Simulation summary

At the r2SCAN + T-matrix and Boltzmann transport level, O_{C} in diamond (carbon) (neutral, 2 unpaired electrons) (remark: this method missed its lab check; leaves out scattering by the defect's spin or reorientation) shows a defect density required to reduce the lattice thermal conductivity by 10% at room temperature of 2.3e+18 per cm³ and a defect density required to reduce the lattice thermal conductivity by 50% at room temperature of 3.4e+19 per cm³. At the ωB97M-V/SMD//B3LYP-D4 level, Ge-H oxidation of Ge(OH)₃-H by HO₂⁻(aq) (3 further explicit waters, etchant at 1 mol/L, multistep oxidation) (remark: this method missed its lab check; probably too high, as this functional overestimates saddles with a long O-O bond) shows a free energy of the second transition state (formation of the H-O bond with cleavage of the Ge-H and O-O bonds) with respect to the isolated reactants at 25 °C of 93.3 kJ/mol. According to PBEsol on HSE06 geometries, a V_{P}-V_{In} pair in zinc-blende indium(III) phosphide (charge -1, spin 1/2, about C3v symmetry, nucleus: In with 4 P at 2.56 to 2.58 Å, 4.01 Å from the atom with the most spin, mean of 6 alike) (remark: this charge is never the stable one; the isotropic part lacks core polarization) has a Fermi contact hyperfine parameter a of ¹¹⁵In of 39.1 MHz and a ¹¹⁵In anisotropic HF coupling A_aniso (A∥ = A_iso + 2A_aniso) of 2.31 MHz. According to PBEsol with a finer k-mesh on r2SCAN+rVV10 geometries, a shorted capacitor of wurtzite Al0.67Sc0.33N (0001) on Ti-ended TiN(111) and under Ru(0001) (8 cation planes thick, ordered alloy with zigzag chains of the rarer cation, rock-salt TiN and hcp Ru strained to fit the film, abrupt single-domain model, polarized away from the top interface) (remark: the same calculation in HSE06 missed its lab check; the bottom electrode is strained by up to 5.6%) has an electron Schottky barrier height with polarization pointing away from the interface of 1.32 eV, a Schottky barrier for electrons ΦBn (P toward the contact) of 1.44 eV, a hole SBH at the interface on the tail side of the polarization vector of 1.52 eV and a p-type Schottky barrier with polarisation pointing towards the interface of 1.40 eV. According to r2SCAN+rVV10, the etch step (*Ge)3GeCl + H2O(g) → (*Ge)3Ge(OH) + HCl(g) (H2O replacing Cl) on Ge(111), with one Cl on each top Ge atom (1.25 nm² cell) has a length of the new germanium–oxygen bond in the reaction product of 1.78 Å. At the r2SCAN level, GaN (wurtzite), B content 2.08% of cation sites (stress-free, one quasi-random Ga47BN48 cell) (remark: not checked against measurements) shows an open-circuit longitudinal sound velocity along the c axis of 8.19 km/s. At the detailed balance with unit sticking on rev-vdW-DF2 level, C₂H₆ on a C54 TiSi₂(131) surface terminated by both Si and Ti atoms (indexed with a < b < c) (remark: this method missed its lab check on binding energies) shows a log10 k_des(200 °C) in s⁻¹ of 9.2, a log10 k_des(300 °C) in s⁻¹ of 10.1 and a log10 k_des(400 °C) in s⁻¹ of 10.8. At the PBE0-D3(BJ)//ωB97X-D3(BJ) level, the dissociative (e,2e) reaction of gas-phase AsN yielding As⁺ and atomic N (parent molecule: arsenic mononitride) (remark: an atom's spin-orbit lowering may be too small) shows an Eth (thermochemical, 0 K) of 14.35 eV. According to harmonic transition-state theory on r2SCAN+rVV10//rev-vdW-DF2, the reaction Mo(PF3)2* → Mo(PF3)* + PF3* on Si-terminated Mo3Si(110) (remark: the same calculation in rev-vdW-DF2 missed its lab check on barriers) has a log₁₀ of the forward rate constant kf (s⁻¹) at 200 °C of -0.4, a log₁₀ of the forward rate constant kf (s⁻¹) at 300 °C of 2.1, a log₁₀ of the forward rate constant kf (s⁻¹) at 400 °C of 3.9 and a log10 kb (s⁻¹ per site, unit coverages) at 300 °C of 3.2. At the r2SCAN level, an O atom (bonded to 1 In and 3 Zn at 1.96 to 2.16 Å) in non-crystalline In–Ga–Zn oxide with [In]:[Ga]:[Zn] = 1:1:4 (defect-free, quenched sample 4) (remark: such values missed their lab check; a learned potential made the glass) shows a C_Q(¹⁷O) of -2.22 MHz and a quadrupole asymmetry parameter η of 0.55. According to r2SCAN+rVV10, tris(tert-butoxy)(hydroxy)silane adsorbed on a-Si₃N₄ with 4.3 NH₂/nm² and 4.3 NH/nm² (1.16 nm² cell) (remark: not checked against measurements; crowded by its periodic images; one patch of a glass that a learned potential made; the slab has a lower form) has a molecular ΔE_ads (negative for binding) of -1.44 eV. At the ωB97M-V/SMD//B3LYP-D4 level, the intermediate in the aqueous cleavage of the Si-N bond of SiH-NH at a corner of the cage Si4(NH)6, whose other corners bear H (a cluster model of silicon nitride) by HF with H3O⁺ (3 further explicit waters, etchant at 1 mol/L, its parts already together, associative path; at this point: adduct) shows a WBI of the Si–N bond to the leaving group of 0.32, an IAO charge on the central Si atom of 1.55 e, a net atomic charge of the leaving N from IAO population analysis of -0.97 e and a WBI of the newly formed Si–F bond of 0.50. According to B2GP-PLYP-D3(BJ)//ωB97X-D3(BJ), the gas-phase dissociative ionization e⁻ + HfCp2F → HfCpF⁺ + Cp + 2 e⁻ (remark: not checked against measurements) has an Eth (thermochemical, 0 K) of 11.11 eV. At the r2SCAN ΔSCF level, a N_{O}-Cl_{O} pair in corundum (aluminium oxide) (charge +2, atom: N with 1 Cl at 1.80 Å and 4 Al at 1.98 to 2.23 Å, part of the defect) (remark: such values missed their lab check; less sure, as charge may have moved towards the hole) shows a ΔEB(N 1s) relative to N_O (q = -1) of 5.35 eV and a final-state contribution to the N 1s core-level shift relative to N on the O site in charge state -1 of -0.74 eV. At the ωB97M-V//ωB97X-D3(BJ) level, the dissociation of OsOF₂⁻ into OsF₂⁻ and O in the gas phase (remark: not checked against measurements) shows a D(0 K) of 5.34 eV. At the ωB97X-D3(BJ) level, gaseous MoO2F2 (name: difluorodioxomolybdenum) shows a r(Mo-O) (center to ligand) of 1.658 Å, a r(Mo-F) (center to ligand) of 1.840 Å, a F–Mo–F angle of 111 deg, a θ_F-Mo-O of 110 deg and an O–Mo–O angle of 107 deg.